We ran r2SCAN shifted to the HSE06 gap on Al6Ca10Si13N30 [P1, triclinic] and found that its refractive index for 589 nm light polarised at an angle of 35° to the a-axis is 2.09, its n(589 nm) at 35° from the b axis is 2.09 and its refractive index along c* at a wavelength of 589 nm is 2.12. We ran r2SCAN meta-GGA on ZnZr5Sb3 [P63/mcm, hexagonal] and found that its real relative permittivity (n² − k²) at 633 nm is 0.89 and its ε_2 at 633 nm is 20. When Y2CF [P2/m, monoclinic] is calculated with r2SCAN meta-GGA, the mean atoms-in-molecules (AIM) basin volume for Y is 18.7 Å³, the mean atoms-in-molecules (AIM) basin volume for C is 21.2 Å³ and the mean atoms-in-molecules (AIM) basin volume for F is 13.7 Å³. We ran r2SCAN meta-GGA on V2NbC [Cmcm, orthorhombic] and found that its CIE 1976 lightness is 78, its CIE a* is 1, its b* value is 0.00 and its chroma (C*_ab) is 1. We ran r2SCAN meta-GGA on Pt2PdCaSi2 [P-3m1, trigonal] and found that its computed band gap is 0.0 eV. We ran r2SCAN meta-GGA on SrRhCuSb2 [P4/nmm] and found that its total DOS at the Fermi energy calculated with SOC is 0.42 per eV per atom. We ran r2SCAN meta-GGA on Ga4Pd2RhCa [R-3m, rhombohedral] and found that its number of 4d electrons per rhodium atom in filled states is 8.4, its band center ε_4d − E_F of occupied Rh states is -2.86 eV, its number of 4d electrons per palladium atom in filled states is 9.3, its band center ε_4d − E_F of occupied Pd states is -3.70 eV, its number of 4s electrons per gallium atom in filled states is 1.2 and its band center ε_4s − E_F of occupied Ga states is -6.70 eV. We ran r2SCAN+U+rVV10 on MnLi2Br6 [P-31m, trigonal] and found that its magnetization is 0.15 T. We ran r2SCAN+U on VTi2O6 [P42/mnm, tetragonal] and found that its CBM effective mass is 4.40 m0. When the 237Np Mössbauer spectrum of NpS2Cl2 [C2/m] is calculated with r2SCAN+rVV10, the δ_IS (Np, rel. to NpAl2) is 6 mm/s. When RuGd2NaO6 [P21/c, monoclinic] is calculated with HSE06 hybrid DFT, the computed band gap is 2.8 eV. We ran r2SCAN meta-GGA on HgCu2Cl4 [P-42m, tetragonal] and found that its Cu–Cl nearest-neighbor distance is 2.31 Å and its Hg–Cl nearest-neighbor distance is 2.56 Å. When HfZr2Rh [P4/mmm] is calculated with r2SCAN meta-GGA, the interband ε_2 at 0.5 eV is 87, the interband ε_2 at 0.75 eV is 61, the interband ε_2 at 1 eV is 39, the interband ε_2 at 1.25 eV is 30, the interband ε_2 at 1.5 eV is 28 and the interband ε_2 at 2 eV is 28. We ran r2SCAN meta-GGA on Zn16PdZr2 [R3m, rhombohedral] and found that its shear elastic modulus is 64.3 GPa, its E-modulus is 163 GPa, its ν is 0.27, its crystallographic density D_x is 7.94 g/cc, its bulk modulus is 116 GPa and its universal elastic anisotropy (A_U) is 0.03. When Zn3Cr2Ti4C3 [C2/c, monoclinic] is calculated with r2SCAN meta-GGA, the net magnetization is 0.0 μB/atom. We ran r2SCAN meta-GGA on Al2Mg2Ba [I4/mmm, tetragonal] and found that its unscreened Drude plasma frequency ħω_p is 4.54 eV, its minimum Drude plasma frequency over polarization directions is 4.11 eV, its energy of the lowest-lying plasmon is 10.49 eV, its plasmonic quality factor −ε_1/ε_2 at 633 nm is 0.29, its solar absorptance of an opaque sample is 42 % and its T_lum (film thickness 10 nm) is 31 %. When ZrSc5N4 [C2/m, monoclinic] is calculated with r2SCAN meta-GGA, the interband ε_2 at 3 eV is 5.2 and the interband ε_2 at 5 eV is 6.1. When C14H14Br2N4Pb [P2/c, monoclinic] is calculated with r2SCAN+rVV10, the b-axis hole mass m_h,b is 1.3 m0, the effective hole mass along the crystallographic c axis is 5.3 m0 and the hole effective mass along a* is 49 m0. When vanadium diantimonide (VSb2) [I4/mcm, tetragonal] is calculated with r2SCAN meta-GGA, the elastic constant C11 is 168 GPa, the elastic constant C12 is 22.7 GPa, the elastic constant C13 is 48.3 GPa, the elastic constant C33 is 88.4 GPa, the elastic constant C44 is 20.0 GPa and the elastic constant C66 is 62.4 GPa. We ran r2SCAN meta-GGA on Al3Cu2Ca [Cmcm, orthorhombic] (remark: metallic, and in good metals electrons carry most of the heat) and found that its Pugh's ratio B/G is 1.56, its longitudinal wave velocity is 6.09 km/s, its shear sound velocity is 3.58 km/s, its average speed of sound is 3.97 km/s, its Debye temperature T_D is 455 K and its lower limit of lattice thermal conductivity is 1.1 W/m-K. We ran r2SCAN meta-GGA on Ti2HfB6 [P6/mmm, hexagonal] and found that its B_0 is 257 GPa. We ran r2SCAN+rVV10 on C15H18O3 [C2] and found that its b-axis electron effective mass is 1.9 m0 and its electron effective mass along a is 3.4 m0. When GaRh4V3 [P21, monoclinic] is calculated with r2SCAN meta-GGA, the shortest V–V bond length is 2.55 Å, the V–Rh nearest-neighbor distance is 2.57 Å, the Rh–Ga nearest-neighbor distance is 2.58 Å and the V–Ga nearest-neighbor distance is 2.60 Å. When Ir3Co5 [C2/c, monoclinic] is calculated with r2SCAN meta-GGA, the elastic constant C46 is -4.9 GPa.